Within r2SCAN, Au3In2Bi [R-3m] is found to have a net magnetization of 0.00 μ_B/atom.

Li3Ca2Mg [P63/mmc] was studied in PBE, where its net magnetization equals 0.00 μ_B/atom.

Within r²SCAN+U, CsAgFeF6 [C2/c] is found to have a net magnetization of 0.00 μ_B/atom.

KLaTe2 [Fd-3m] was studied in PBE, where its net magnetization equals 0.00 μ_B/atom.

Within PBE, hexagonal LiO [P63/mmc] is found to have a net magnetization of 0.00 μ_B/atom.

Within HSE06, LiGaSi2N4 [Pc] is found to have a net magnetization of 0.00 μ_B/atom.

Within PBEsol, Rb2Ni5Se5 [I4/m] is found to have a net magnetization of 0.00 μ_B/atom.

Within r2SCAN, TeO2 [P21] is found to have a net magnetization of 0.00 μ_B/atom.

Within r2SCAN, NaPtAs [P63/m] is found to have a net magnetization of 0.00 μ_B/atom.

Within HSE06, BaCu4SnSe4 [Amm2] is found to have a net magnetization of 0.00 μ_B/atom.

Within r2SCAN, LuMn5Sb6 [R-3] is found to have a net magnetization of 1.63 μ_B/atom.

Within r2SCAN, PdSi2 [Fm-3m] is found to have a net magnetization of 0.00 μ_B/atom.

Within PBE, Ni3PtS4 [P42/m] is found to have a net magnetization of 0.00 μ_B/atom.

Os2TiGa [Fm-3m] was studied in r2SCAN, where its net magnetization equals 0.00 μ_B/atom.

TlAgP2S6 [P-31c] was studied in r²SCAN+rVV10, where its net magnetization equals 0.00 μ_B/atom.

Within r2SCAN, Pd2Zn [Pnma] is found to have a net magnetization of 0.00 μ_B/atom.

Eu2ZrNb2O10 [C2/c] was studied in r2SCAN (remark: the magnetic order is undecided), where its net magnetization equals 0.80 μ_B/atom.

Within r2SCAN, Ba4ZrSnO8 [Cmmm] is found to have a net magnetization of 0.00 μ_B/atom.

NaLiTiO3 [C2/m] was studied in r2SCAN, where its net magnetization equals 0.00 μ_B/atom.

NaLiRu2O6 [R-3] was studied in r2SCAN, where its net magnetization equals 0.00 μ_B/atom.

half-Heusler ZrIrSb was studied in r²SCAN+rVV10, where its net magnetization equals 0.00 μ_B/atom.

Li2Cu3SiP [Cmcm] was studied in r2SCAN, where its net magnetization equals 0.00 μ_B/atom.

Within r2SCAN, Re3S2Br5 [R3] is found to have a net magnetization of 0.00 μ_B/atom.

Within r2SCAN, RhNbO4 [Cmcm] is found to have a net magnetization of 0.00 μ_B/atom.

Ca2CoNi2Rh [C2/m] was studied in r2SCAN, where its net magnetization equals 0.37 μ_B/atom.

AuAlS2 [R-3m] was studied in r2SCAN, where its net magnetization equals 0.00 μ_B/atom.

CsSr2ReO6 [P21] was studied in r2SCAN, where its net magnetization equals 0.00 μ_B/atom.

Within r²SCAN+rVV10, Eu3Be3AsP2 [P-62m] is found to have a net magnetization of 2.53 μ_B/atom.

Within r²SCAN+rVV10, BaZn2As2 [P-3m1] is found to have a net magnetization of 0.00 μ_B/atom.

Li2FeF4 [Pbam] was studied in r²SCAN+U (remark: the magnetic order is undecided), where its net magnetization equals 0.57 μ_B/atom.

Within r²SCAN+D4, CN2S2Cl2 [P21/m] is found to have a net magnetization of 0.00 μ_B/atom.

AgInS2 [R-3m] was studied in r²SCAN+rVV10, where its net magnetization equals 0.00 μ_B/atom.